PET-OMAD-S (machine-learned potential) predicts that tetragonal SnSi4Ge5 (I-4m2) has a lowest optical phonon frequency at Γ (imaginary shown as negative) of 45.53 1/cm. GGA-PBEsol gives wurtzite gallium mononitride (P6_3mc) (uniaxial strain ε = +1.5% along [11-20]) a lowest optical phonon frequency at Γ (imaginary shown as negative) of 135.9 1/cm, a mean high-frequency relative permittivity of 5.943 and a static refractive index n(0) averaged over directions of 2.438. In the lab, unstrained GaN (P63mc) shows an electronic permittivity of 5.35. In the lab, unstrained GaN (hexagonal, P63mc) shows a refractive index of 2.4. MACE-MPA-0 (machine-learned potential) gives Ce2MnN2Cl2 (I4/mmm) a lowest optical phonon frequency at Γ (imaginary shown as negative) of 73.07 1/cm. SevenNet-0+D3(BJ) (machine-learned potential) predicts that hexagonal In2GaAlO6 (P-6m2) has a lowest optical phonon frequency at Γ (imaginary shown as negative) of 83.27 1/cm. SevenNet-0 (machine-learned potential) gives tetragonal Pb2ZrNbO6 (P4/mmm) a lowest optical phonon frequency at Γ (imaginary shown as negative) of -112.8 1/cm. rigid-ion Morse (force field) predicts that SnGeO4 (Cmmm) (+1% biaxial strain in the (001) plane) has a lowest optical phonon frequency at Γ (imaginary shown as negative) of 168.3 1/cm. GGA-PBE predicts that orthorhombic Al3InP4 (Amm2) has a lowest optical phonon frequency at Γ (imaginary shown as negative) of 67.95 1/cm and a mean high-frequency relative permittivity of 8.760. GGA-PBEsol predicts that orthorhombic LuYAl2O6 (Imm2) has a lowest optical phonon frequency at Γ (imaginary shown as negative) of 71.24 1/cm, a mean high-frequency relative permittivity of 4.244 and a static refractive index n(0) averaged over directions of 2.060. PET-OMat-S (machine-learned potential) predicts that tetragonal InSb5Al2N8 (I-4m2) has a lowest optical phonon frequency at Γ (imaginary shown as negative) of -249.5 1/cm. AM05 predicts that CuAu-ordered Ga2SbAs (P-4m2) has a lowest optical phonon frequency at Γ (imaginary shown as negative) of 60.60 1/cm. Tersoff (force field) gives hexagonal SiGe (P-6m2) a lowest optical phonon frequency at Γ (imaginary shown as negative) of 125.5 1/cm. PET-OMat-S (machine-learned potential) predicts that MgCdZn2O4 (Amm2) has a lowest optical phonon frequency at Γ (imaginary shown as negative) of 53.15 1/cm. PET-OMat-S (machine-learned potential) predicts that tetragonal AgLiZnS2 (I-4m2) has a lowest optical phonon frequency at Γ (imaginary shown as negative) of -60.98 1/cm. GGA-PBEsol predicts that hexagonal HfTaN2 (P-6m2) (+1.5% strain along the [0001] axis, no transverse cell relaxation) has a lowest optical phonon frequency at Γ (imaginary shown as negative) of 111.3 1/cm. r²SCAN gives zircon-type LuPO4 (I41/amd) a lowest optical phonon frequency at Γ (imaginary shown as negative) of 120.1 1/cm. GGA-PBEsol gives rhombohedral LaSbIn2O6 (R32) a lowest optical phonon frequency at Γ (imaginary shown as negative) of -163.0 1/cm.